DFT results

r²SCAN+rVV10 run on Ba2CaI6 (Immm) finished: ΔH_f = -1.92 eV atom⁻¹